Task: estimate the HSE06 on r2SCAN geometries result for an extra Mg atom in borophosphosilicate glass with three B and two P to 14 Si (charge +1, Fermi level at mid-gap, mean over cells' lowest sites) (remark: not checked against measurements; the glass is a bond-switching model; charge or spin leaves the guest in some cells).
Answer: solution energy (atomic Mg reference) -1.94 eV

Q: What does DD-PBE0 on r2SCAN geometries give for an Rh atom inserted into amorphous AlN (defect charge +1, E$_F$ at mid-gap, mean over cells (lowest-energy site in each)) (remark: not checked against measurements; a learned potential made the glass; the glass settled further in some cells)?
A: The solution energy (atomic Rh reference) is -3.00 eV.

Task: estimate the PBEsol on r2SCAN geometries result for Ag on Ir's site in IrO2 (P42/mnm) (remark: not checked against measurements).
Answer: solution energy of Ag relative to bulk Ag and bulk Ir 2.69 eV

Task: estimate the r2SCAN+rVV10 on rescaled r2SCAN geometries result for I at a vacancy trap site in cubic molybdenum (Mo) (Im$\bar{3}$m) (I coordination: 14 Mo, incl. E$_f$(vacancy), I source: HI, H$_2$ released) (remark: not checked against measurements).
Answer: dissolution energy neglecting zero-point vibrations 3.37 eV and solution energy E$_{sol}$ with r²SCAN ZPE 3.39 eV

Task: estimate the optB86b-vdW on r2SCAN geometries result for an interstitial indium atom in cubic trimolybdenum silicide (Mo$_3$Si) (Pm$\bar{3}$n) (remark: not checked against measurements; it pushes an atom of Si off its site).
Answer: solution energy of In relative to bulk In 7.60 eV

Q: What does r2SCAN+rVV10 on rescaled r2SCAN geometries give for one B atom captured by the Si monovacancy in orthorhombic titanium disilicide (TiSi$_2$) (Cmcm) (lowest-energy Si site, B coordinated by 2 Si and 6 Ti, vacancy formation energy included, B from B$_2$H$_6$ with H$_2$ released, Si referenced to the pure element) (remark: not checked against measurements)?
A: The dissolution energy neglecting zero-point vibrations is 0.38 eV and the solution energy E$_{sol}$ with r²SCAN ZPE is 0.02 eV.

Q: What does PBEsol on r2SCAN geometries give for an iron substitutional on silicon in tetragonal molybdenum disilicide (MoSi$_2$) (I4/mmm) (Δμ$_i$ ≤ 0 and vacancy E$_f$ ≥ 0 as the only bounds on the rich limits, no limits from other compounds) (remark: not checked against measurements; may not be converged with the cell's size)?
A: The solution energy of Fe under Mo-rich conditions, relative to bulk Fe is 1.38 eV and the solution energy of Fe under Si-rich conditions, relative to bulk Fe is 2.28 eV.

Q: What does RPBE on r2SCAN geometries give for Be on Pd's site in Pd2Si (P-62m) (the lowest of the inequivalent sites) (remark: not checked against measurements)?
A: The solution energy of Be relative to bulk Be and bulk Pd is 1.00 eV.

Q: What does optB86b-vdW on r2SCAN geometries give for a chromium substitutional on scandium in cubic AlSc (Pm$\bar{3}$m) (remark: not checked against measurements)?
A: The solution energy of Cr relative to bulk Cr and bulk Sc is 1.56 eV.

Q: What does PBEsol on r2SCAN geometries give for an Zn atom inserted into amorphous Ru$_{80}$P$_{20}$ (atom relaxed after insertion at the largest voids, unweighted mean over sites) (remark: not checked against measurements; a learned potential made the glass)?
A: The solution energy relative to bulk Zn is 0.46 eV.

Task: estimate the optB86b-vdW on r2SCAN geometries result for Rh on N's site in TiN (Fm-3m) (rich limits set by the pure elements or spontaneous vacancies, ignoring other compounds) (remark: not checked against measurements).
Answer: solution energy of Rh under Ti-rich conditions, relative to bulk Rh 3.94 eV and solution energy of Rh under N-rich conditions, relative to bulk Rh 6.45 eV

Task: estimate the RPBE on r2SCAN geometries result for an yttrium substitutional on ruthenium in tetragonal Al$_3$Ru$_2$ (I4/mmm) (Δμ$_i$ ≤ 0 and vacancy E$_f$ ≥ 0 as the only bounds on the rich limits, no limits from other compounds) (remark: not checked against measurements).
Answer: solution energy of Y under Ru-rich conditions, relative to bulk Y 2.56 eV and solution energy of Y under Al-rich conditions, relative to bulk Y 0.88 eV

Task: estimate the DD-PBE0 on r2SCAN geometries result for an extra Ge atom in organosilicate glass (SiCOH) with CH2 as a quarter of its bridges (charge 0, mean over cells' lowest sites) (remark: not checked against measurements; the glass is a bond-switching model).
Answer: solution energy (atomic Ge reference) -1.55 eV

Task: estimate the PBEsol on r2SCAN geometries result for a tin substitutional on boron in hexagonal hafnium diboride (HfB$_2$) (P6/mmm) (remark: not checked against measurements; may not be converged with the cell's size).
Answer: solution energy of Sn relative to bulk Sn and bulk B 7.93 eV

Q: What does r2SCAN give for an Co atom inserted into amorphous HfAl$_2$O$_5$ (defect charge +3, E$_F$ at mid-gap, mean over cells (lowest-energy site in each)) (remark: not checked against measurements; a learned potential made the glass)?
A: The solution energy relative to bulk Co is 2.11 eV and the solution energy (atomic Co reference) is -2.52 eV.

Task: estimate the PBEsol on rescaled r2SCAN geometries result for an interstitial fluorine atom in orthorhombic molybdenum mononitride (MoN) (Pnma) (most stable site, F next to 3 Mo and 4 N, host N displaced off the lattice sites, F taken from F$_2$ gas) (remark: not checked against measurements; the defect's cell may have distorted, which slightly raises its energy).
Answer: dissolution energy neglecting zero-point vibrations 2.30 eV and solution energy E$_{sol}$ with r²SCAN ZPE 2.36 eV